Relaxed structures from a DFT study of these cases:
- an O vacancy with added H near the interface of Al2O3 on GaN(0001)
- an O vacancy near the interface of Al2O3 on GaN(0001)

They can include metastable forms and reference structures, such as a clean host or a free molecule. Learned potentials proposed many of the starting structures, and made any amorphous part.

A periodic cell (Al52Ga75H5N75O78, charge -1), relaxed in HSE06:
285
Lattice="11.4785 0 0 -0.4415 11.47 0 -0.3313 -0.3754 23.6772" pbc="T T T"
N 7.867 5.491 0.032
N 0.794 10.084 0.022
N 8.746 2.447 0.101
N 2.531 3.993 0.076
N 10.959 4.781 0.1
N 4.754 6.26 0.145
N 6.965 8.549 0.137
N 6.542 0.166 0.222
N 0.34 1.681 0.183
N 1.689 7.056 0.238
N 3.905 9.359 0.171
N 10.05 7.824 0.271
N 9.156 10.878 0.271
Ga 5.16 1.476 0.662
Ga 2.162 2.184 0.695
Ga 7.361 3.73 0.659
Ga 4.316 4.468 0.738
Ga 2.546 10.62 0.728
Ga 8.305 0.723 0.84
Ga 10.48 3.007 0.753
Ga 1.226 5.237 0.784
Ga 9.585 5.997 0.784
Ga 6.558 6.744 0.755
Ga 3.488 7.566 0.8
Ga 0.346 8.352 0.816
Ga 5.67 9.821 0.811
Ga 10.967 11.331 0.785
Ga 8.689 9.072 0.869
N 5.19 1.441 2.653
N 2.12 2.199 2.664
N 10.51 2.972 2.706
N 7.402 3.727 2.661
N 4.315 4.49 2.7
N 1.235 5.262 2.727
N 9.621 6.013 2.735
N 6.537 6.786 2.715
N 3.445 7.561 2.738
N 5.655 9.853 2.747
N 2.547 10.621 2.693
N 10.96 11.373 2.726
N 8.295 0.689 2.766
N 0.361 8.33 2.751
N 8.73 9.088 2.791
Ga 3.438 0.933 3.336
Ga 5.646 3.215 3.323
Ga 2.556 3.976 3.349
Ga 7.849 5.498 3.346
Ga 4.771 6.272 3.347
Ga 6.514 0.183 3.357
Ga 0.36 1.696 3.35
Ga 8.735 2.484 3.357
Ga 10.95 4.749 3.375
Ga 1.681 7.043 3.38
Ga 10.067 7.8 3.377
Ga 6.963 8.566 3.393
Ga 3.875 9.356 3.36
Ga 0.803 10.111 3.391
Ga 9.187 10.881 3.387
N 6.527 0.182 5.305
N 3.433 0.937 5.293
N 0.359 1.695 5.306
N 8.751 2.472 5.311
N 5.651 3.226 5.283
N 2.551 3.985 5.304
N 10.953 4.75 5.324
N 7.86 5.519 5.297
N 4.77 6.29 5.298
N 1.676 7.043 5.324
N 10.074 7.808 5.322
N 6.977 8.588 5.333
N 3.876 9.359 5.308
N 0.795 10.108 5.33
N 9.197 10.882 5.332
Ga 8.3 0.683 5.949
Ga 5.194 1.448 5.942
Ga 7.417 3.741 5.941
Ga 4.322 4.503 5.922
Ga 6.542 6.795 5.942
Ga 3.443 7.569 5.944
Ga -0.074 -0.083 5.988
Ga 2.115 2.206 5.969
Ga 10.52 2.966 5.971
Ga 1.236 5.262 5.979
Ga 9.624 6.026 5.959
Ga 0.356 8.322 5.979
Ga 8.759 9.09 5.965
Ga 5.643 9.868 5.951
Ga 2.554 10.63 5.973
N -0.057 -0.088 7.94
N 8.305 0.677 7.897
N 5.185 1.455 7.886
N 2.111 2.212 7.926
N 10.532 2.958 7.927
N 7.426 3.746 7.886
N 4.321 4.519 7.865
N 1.23 5.263 7.939
N 9.625 6.026 7.903
N 6.556 6.817 7.883
N 3.444 7.58 7.885
N 0.362 8.318 7.918
N 8.782 9.094 7.907
N 5.645 9.882 7.895
N 2.546 10.634 7.917
Ga 6.525 0.204 8.539
Ga 8.75 2.461 8.528
Ga 5.646 3.242 8.492
Ga 4.782 6.309 8.488
Ga 6.998 8.62 8.506
Ga 3.873 9.367 8.539
Ga 3.428 0.939 8.585
Ga 0.366 1.68 8.623
Ga 2.576 3.991 8.554
Ga 10.924 4.757 8.574
Ga 7.863 5.535 8.551
Ga 1.687 7.065 8.576
Ga 10.094 7.794 8.596
Ga 0.803 10.075 8.63
Ga 9.208 10.884 8.558
N 5.647 3.266 10.412
N 4.811 6.331 10.409
N 7.013 8.678 10.436
N 6.506 0.249 10.482
N 3.406 0.95 10.54
N 8.753 2.467 10.462
N 2.607 3.995 10.52
N 10.897 4.755 10.542
N 7.836 5.537 10.509
N 1.727 7.036 10.515
N 10.089 7.763 10.529
N 3.865 9.385 10.481
N 9.23 10.899 10.501
N 0.364 1.667 10.617
N 0.815 10.027 10.574
Ga 7.404 3.731 11.041
Ga 1.235 5.263 11.03
Ga 5.648 9.922 11.043
Ga 8.299 0.68 11.147
Ga 5.171 1.526 11.141
Ga 10.487 2.951 11.135
Ga 4.393 4.568 11.062
Ga 6.543 6.881 11.063
Ga 3.489 7.585 11.079
Ga 8.816 9.111 11.068
Ga 2.134 2.243 11.234
Ga 2.534 10.627 11.199
Ga -0.486 11.29 11.237
Ga 9.564 6.042 11.258
Ga 0.377 8.202 11.502
H 8.339 0.654 12.688
O 6.64 7.408 12.825
O 4.882 1.901 12.912
O 7.32 3.391 12.867
O 4.776 4.751 12.913
O 1.062 5.11 12.86
O 3.899 7.475 12.883
O 9.115 9.014 12.923
O 5.353 9.976 12.864
O 1.827 2.526 13.092
O 10.378 3.035 13.067
O 9.065 6.148 13.12
O -0.267 10.864 13.072
O 2.566 10.904 13.097
Al 5.602 3.289 13.731
Al 8.197 7.701 13.672
Al 0.46 3.679 13.817
Al 5.315 8.355 13.793
Al 8.716 2.911 13.864
Al 4.048 6.038 13.924
Al 4.187 10.861 13.901
Al 0.87 6.46 14.034
Al 10.537 9.447 14.054
Al 1.569 -0.164 14.281
Al 2.759 2.497 14.622
O 8.607 1.35 14.748
O -0.314 5.19 14.835
O 2.498 6.037 14.799
Al 9.329 5.727 14.908
O 6.959 8.636 14.854
O 4.235 9.397 14.947
O 5.467 0.46 15.018
O 4.123 3.584 15.017
O 5.122 6.86 15.023
O 0.327 0.912 15.118
H 0.56 7.594 15.112
O 9.523 7.614 15.094
O 6.624 2.974 15.231
O 8.952 4.008 15.179
O 0.65 9.832 15.199
O 9.401 10.293 15.221
O 2.94 0.834 15.264
Al 10.083 0.55 15.373
O 1.289 3.222 15.435
Al 6.968 1.175 15.583
O 7.513 5.921 15.701
Al 7.935 9.642 15.949
Al 6.498 7.318 16.112
Al 7.46 4.204 16.303
Al 4.442 0.829 16.496
Al 2.373 6.394 16.526
O 7.228 11.104 16.543
Al 0.567 1.942 16.65
Al -0.182 4.942 16.617
Al 4.018 9.11 16.63
Al 4.376 3.942 16.746
O 2.519 8.157 16.786
Al 0.947 9.092 16.772
O 10.285 1.33 16.91
O 9.738 5.797 16.945
Al 9.574 7.572 16.989
O 7.944 8.286 17.1
O 6.104 1.419 17.202
O 0.823 6.16 17.198
O 3.799 2.363 17.302
O 5.289 8.026 17.332
O 5.942 4.486 17.403
O 10.768 8.83 17.379
O 3.937 10.718 17.428
O -0.16 3.447 17.544
O 3.314 5.208 17.454
O 8.505 3.795 17.781
Al 7.131 0.373 18.069
O 1.473 1.37 18.104
Al 9.581 2.447 18.05
O 1.527 9.83 18.414
Al 9.067 5.335 18.691
O 8.468 1.181 18.782
Al 3.307 2.321 18.992
O 9.695 7.185 18.981
Al 5.053 7.666 19.052
Al 10.274 9.27 19.064
Al 1.514 -0.051 19.168
Al 5.896 4.631 19.219
O 5.893 10.774 19.222
O 2.113 3.659 19.335
O 8.68 10.089 19.335
Al 4.075 10.635 19.322
O -0.644 10.983 19.285
Al 0.293 3.425 19.406
Al 2.927 5.305 19.362
O 3.726 8.804 19.399
O 10.687 4.912 19.494
O 4.658 6.005 19.468
O 1.708 6.64 19.543
O 3.382 0.586 19.573
O 10.55 2.151 19.553
Al 1.922 8.443 19.623
Al 9.845 0.463 19.665
O 4.807 3.264 19.686
O 7.544 5.191 19.712
Al -0.175 6.632 19.77
Al 7.105 9.674 19.842
O 6.478 8.088 19.926
O 0.1 8.481 20.046
O 1.567 -0.288 21.11
O 0.541 3.596 21.319
O 3.059 5.091 21.301
O 3.969 10.612 21.301
O 9.307 0.599 21.405
O 6.728 2.076 21.353
O 3.397 2.261 21.532
O 5.817 4.758 21.53
O 10.79 6.314 21.537
O 2.024 8.668 21.45
Al 5.24 2.932 21.559
O 8.959 3.841 21.586
Al 7.61 5.12 21.645
O 7.24 9.743 21.614
Al 3.153 0.437 21.653
O 8.02 6.914 21.717
O 4.822 7.641 21.738
O 10.031 9.251 21.735
Al 0.465 9.589 21.744
Al 8.348 2.116 21.887
Al 2.237 3.621 21.867
Al 10.608 4.515 21.88
Al 4.482 5.886 21.95
Al 6.627 8.06 21.873
Al 3.651 8.999 21.99
Al 9.636 7.512 22.119
Al 8.761 10.455 22.13
H -0.01 1.287 22.841
H 6.247 -0.236 22.88
H 1.349 6.707 22.897
N 3.093 0.502 23.637
N 5.259 2.858 23.644

A periodic cell (Al52Ga75H4N75O79), relaxed in r2SCAN:
285
Lattice="11.4785 0 0 -0.4415 11.47 0 -0.3313 -0.3754 23.6772" pbc="T T T"
N 0.793 10.09 0.02
N 8.749 2.453 0.113
N 2.534 3.998 0.09
N 7.866 5.488 0.068
N 6.54 0.173 0.232
N 0.338 1.687 0.19
N 10.961 4.775 0.154
N 4.748 6.271 0.177
N 10.043 7.837 0.222
N 6.96 8.554 0.154
N 3.916 9.374 0.205
N 1.693 7.06 0.254
N 9.157 10.886 0.27
Ga 5.157 1.478 0.675
Ga 2.158 2.189 0.706
Ga 7.363 3.728 0.688
Ga 2.539 10.626 0.738
Ga 8.305 0.727 0.842
Ga 10.478 3.003 0.78
Ga 4.316 4.473 0.758
Ga 1.233 5.244 0.809
Ga 9.587 6.021 0.792
Ga 6.556 6.75 0.777
Ga 3.482 7.579 0.821
Ga 0.33 8.351 0.798
Ga 5.679 9.829 0.836
Ga 10.967 11.334 0.784
Ga 8.697 9.071 0.857
N 5.18 1.442 2.664
N 2.11 2.202 2.675
N 10.501 2.97 2.728
N 7.394 3.725 2.681
N 4.304 4.491 2.718
N 1.23 5.263 2.747
N 9.613 6.021 2.746
N 6.525 6.786 2.735
N 0.349 8.328 2.745
N 2.536 10.622 2.704
N 10.953 11.375 2.73
N 8.285 0.69 2.77
N 3.433 7.564 2.757
N 8.724 9.087 2.788
N 5.647 9.855 2.767
Ga 3.427 0.934 3.34
Ga 5.635 3.216 3.332
Ga 6.505 0.185 3.361
Ga 0.352 1.695 3.356
Ga 8.725 2.481 3.367
Ga 2.546 3.976 3.363
Ga 10.94 4.752 3.379
Ga 7.841 5.501 3.352
Ga 4.756 6.275 3.36
Ga 1.667 7.047 3.387
Ga 10.06 7.805 3.382
Ga 6.959 8.568 3.395
Ga 3.865 9.355 3.367
Ga 0.79 10.105 3.388
Ga 9.177 10.88 3.379
N 6.508 0.178 5.309
N 3.416 0.934 5.301
N 0.342 1.693 5.315
N 8.732 2.469 5.321
N 5.631 3.225 5.293
N 2.531 3.983 5.322
N 10.938 4.749 5.333
N 7.842 5.517 5.305
N 4.745 6.288 5.315
N 1.655 7.037 5.336
N 10.06 7.807 5.333
N 6.959 8.586 5.338
N 3.856 9.347 5.319
N 0.777 10.098 5.334
N 9.178 10.88 5.327
Ga 8.28 0.677 5.942
Ga 5.18 1.446 5.936
Ga 7.397 3.738 5.937
Ga 4.302 4.5 5.93
Ga 6.519 6.793 5.938
Ga 5.622 9.864 5.947
Ga 11.385 -0.088 5.972
Ga 2.098 2.202 5.971
Ga 10.501 2.966 5.968
Ga 1.216 5.26 5.99
Ga 9.606 6.022 5.955
Ga 3.414 7.561 5.961
Ga 0.342 8.314 5.989
Ga 8.739 9.091 5.954
Ga 2.537 10.621 5.961
N -0.083 -0.095 7.925
N 8.274 0.667 7.892
N 5.17 1.451 7.884
N 2.092 2.203 7.938
N 10.502 2.959 7.931
N 7.396 3.741 7.886
N 4.293 4.512 7.88
N 9.601 6.018 7.904
N 6.519 6.811 7.881
N 3.394 7.561 7.916
N 0.347 8.302 7.943
N 8.75 9.095 7.899
N 5.609 9.874 7.896
N 2.527 10.619 7.907
N 1.202 5.253 7.964
Ga 6.499 0.192 8.533
Ga 3.42 0.917 8.547
Ga 8.717 2.449 8.511
Ga 5.62 3.237 8.486
Ga 7.831 5.532 8.527
Ga 4.749 6.303 8.493
Ga 6.965 8.614 8.487
Ga 3.844 9.347 8.542
Ga 9.182 10.884 8.543
Ga 0.331 1.674 8.593
Ga 2.55 3.987 8.562
Ga 10.898 4.753 8.588
Ga 1.649 7.031 8.632
Ga 10.053 7.794 8.562
Ga 0.782 10.082 8.596
N 8.705 2.445 10.444
N 5.617 3.257 10.423
N 4.758 6.324 10.42
N 6.97 8.665 10.415
N 6.466 0.233 10.489
N 3.415 0.905 10.507
N 2.581 3.973 10.543
N 7.798 5.539 10.481
N 10.042 7.777 10.492
N 3.832 9.348 10.49
N 0.8 10.046 10.542
N 9.202 10.91 10.484
N 0.327 1.664 10.59
N 10.849 4.747 10.572
N 1.654 6.974 10.636
Ga 7.389 3.734 11.003
Ga 6.503 6.871 11.041
Ga 8.756 9.127 11.035
Ga 5.617 9.899 11.041
Ga 5.145 1.518 11.099
Ga 2.119 2.179 11.105
Ga 10.428 2.933 11.109
Ga 4.365 4.564 11.062
Ga 3.442 7.565 11.127
Ga -0.078 -0.176 11.232
Ga 8.264 0.665 11.158
Ga 1.168 5.162 11.179
Ga 9.525 6.057 11.22
Ga 2.529 10.597 11.197
Ga 0.309 8.266 11.297
H 8.225 0.603 12.688
O 7.321 3.413 12.84
O 6.592 7.369 12.809
O 4.787 2.054 12.917
O 1.008 4.408 12.902
O 4.775 4.795 12.922
O 3.87 7.495 12.927
O 8.969 9.104 12.874
O 5.374 9.939 12.871
O 1.987 1.965 13.012
O 10.3 2.726 13.03
O 9.004 6.176 13.044
O 0.126 8.175 13.079
O 2.629 10.84 13.097
O -0.265 10.903 13.059
Al 8.149 7.743 13.612
Al 0.487 2.634 13.744
Al 5.701 3.423 13.741
Al 5.334 8.323 13.801
Al 8.675 2.887 13.896
Al 4.052 6.068 13.94
Al 10.555 9.336 13.898
Al 4.212 10.738 13.947
Al 3.413 2.092 14.098
Al 1.597 -0.194 14.245
Al 1.117 5.014 14.502
O 8.572 1.319 14.74
Al 9.348 5.772 14.754
O 6.947 8.634 14.829
O 5.42 0.52 14.949
O 0.287 1.127 14.884
O 2.551 5.91 14.896
O 4.196 3.461 14.987
O 5.138 6.826 15.049
O 9.507 7.669 15.005
O 4.303 9.349 15.006
O 9.013 4.056 15.135
O -0.407 5.501 15.102
O 2.968 0.788 15.237
O 6.723 3.009 15.204
O 9.438 10.293 15.194
Al 10.082 0.557 15.318
O 1.147 3.369 15.274
O 0.687 9.932 15.33
Al 6.944 1.184 15.572
O 7.573 5.959 15.67
Al 7.914 9.702 15.881
Al 6.519 7.329 16.122
Al 7.529 4.258 16.318
Al 4.397 0.845 16.528
O 7.17 11.121 16.508
Al 0.585 2.096 16.615
Al 2.422 6.442 16.61
Al 4.357 3.913 16.723
Al 4.034 9.115 16.689
O 10.324 1.441 16.802
Al 9.56 7.732 16.793
O 2.512 8.203 16.778
Al -0.357 5.149 16.856
Al 0.958 9.214 16.9
O 7.948 8.369 17.069
O 6.08 1.443 17.174
O 9.65 6.047 17.244
O 0.846 6.278 17.207
O 3.777 2.369 17.352
O 5.949 4.489 17.361
O 5.307 8.008 17.35
O 3.946 10.737 17.435
O 3.316 5.188 17.479
O 10.779 8.788 17.488
O -0.105 3.549 17.564
O 8.565 3.879 17.787
O 1.412 1.308 17.975
Al 9.599 2.488 18.026
Al 7.119 0.399 18.055
O 1.581 9.87 18.482
O 8.492 1.202 18.706
Al 9.053 5.501 18.871
Al 3.406 2.364 19.078
Al 5.08 7.666 19.08
Al 1.478 -0.009 19.159
Al 5.913 4.644 19.18
Al 10.207 9.187 19.216
O 5.879 10.827 19.232
O 8.639 10.133 19.338
Al 4.063 10.663 19.341
O -0.659 10.95 19.313
Al 0.298 3.462 19.439
O 2.134 3.643 19.37
Al 2.948 5.304 19.404
O 3.76 8.819 19.385
O 10.571 2.163 19.521
O 10.734 4.989 19.506
O 4.679 6.003 19.47
O 9.664 7.297 19.483
Al 9.842 0.464 19.646
O 3.37 0.622 19.571
O 1.753 6.655 19.583
O 4.867 3.283 19.705
Al 1.974 8.465 19.678
O 7.513 5.209 19.761
Al -0.113 6.674 19.925
O 6.505 8.109 19.934
Al 7.077 9.719 19.871
O 0.19 8.524 20.119
O 1.567 -0.246 21.122
O 0.539 3.592 21.342
O 3.067 5.099 21.321
O 3.981 10.64 21.306
O 9.306 0.624 21.391
O 6.748 2.094 21.361
O 3.422 2.283 21.527
O 2.079 8.7 21.495
Al 5.267 2.953 21.607
O 8.977 3.867 21.602
O 5.804 4.766 21.603
O 7.219 9.768 21.642
Al 3.153 0.458 21.667
Al 7.588 5.118 21.712
O 10.889 6.293 21.66
O 4.83 7.653 21.743
O 10.017 9.279 21.69
Al 0.487 9.613 21.744
O 7.992 6.897 21.761
Al 8.368 2.132 21.9
Al 2.241 3.626 21.885
Al 6.633 8.069 21.893
Al 10.629 4.512 21.96
Al 4.48 5.902 21.992
Al 9.634 7.509 22.027
Al 3.691 9.03 22.036
Al 8.758 10.479 22.128
H -0.012 1.297 22.846
H 6.245 -0.233 22.888
H 1.35 6.698 22.911
N 3.091 0.511 23.644
N 5.262 2.86 23.665
